DFT results

clean amorphous InGaZnO₄ surface, Cl atom (in BCl2; bonded to B) of reacted BCl3 (split into BCl2 (on O and Zn) and Cl (on Ga)), coverage = 0.86/nm2 by r²SCAN+rVV10 (remark: one small patch, and a learned potential made the glass; other products may be lower) => bond length Cl-B 1.74 Å, height above the adsorbate-free surface's top heavy atom 2.8 Å
non-crystalline SiO₂ with 4.1 surface OH groups per square nanometer, reaction O-[C3H9Si]* + AlMe2(OiPr) → O-AlMe(OiPr)* + [C3H9Si]Me (AlMe2(OiPr) = isopropoxodimethylaluminium) at a full inhibitor layer of (dimethylamino)trimethylsilane (bound by SiMe3(NMe2) + H* → SiC3H9* + C2H7N; 2.8 per nm²), in-plane cell area 1.45 nm² by HSE06-D3(BJ)//r²SCAN+rVV10 (remark: not checked against measurements; one patch of a glass that a learned potential made; the slab has a lower form) => transition-state energy (relative to the separated reactants) 1.02 eV, activation barrier (from the adsorbed state) 1.72 eV, reaction energy (from the separated reactants to the adsorbed products) -1.09 eV, reaction energy (from the separated reactants to the separated products) -0.55 eV
dissociation step *CH₂C(C)CO → *CH₂CC + *CO on the (10-15) facet of Ru by r²SCAN+rVV10//rev-vdW-DF2 (remark: the same calculation in rev-vdW-DF2 missed its lab check) => activation barrier from the adsorbed reactant 0.30 eV
hydroxylated monoclinic HfO2(-111), with 2.3 terminal OH and 2.3 bridging OH per nm², band of the Hf-O stretch of OH bonded to Hf (mixed with the torsion of OH bonded to Hf; one mode per cell) at the reacting site before the step OH* + CF3COOH → O2CCF3* + H2O, 1.3 nm² cell by DFT (PBEsol) => mean length of the stretching bonds 2.049 Å